Calculations on Ti at the Al position in AlN (charge 0, spin 1/2, about Cs symmetry, nucleus: Al with 4 N at 1.86 to 1.90 Å, 3.17 Å from the atom with the most spin, mean of 2 alike) with HSE06 (remark: the isotropic part lacks core polarization) yield a ²⁷Al isotropic hyperfine coupling constant of 13.1 MHz and an axial part b of the aluminum-27 hyperfine interaction (A∥ = A_iso + 2b) of 1.04 MHz.

With r2SCAN on HSE06 geometries, we obtain for the Mg-H pair (Mg(Al)–H(i)) in θ-Al2O3 (charge +1, spin 1/2, on the Al site with 6 O at a mean 1.93 Å, about C1 symmetry, nucleus: Al with 6 O at 1.87 to 1.98 Å, 1.98 Å from the atom with the most spin) (remark: HSE06, which gave the structure, may spread the hole too far; the isotropic part lacks core polarization) a ²⁷Al isotropic hyperfine coupling constant of -13.4 MHz and an axial part b of the aluminum-27 hyperfine interaction (A∥ = A_iso + 2b) of 0.62 MHz.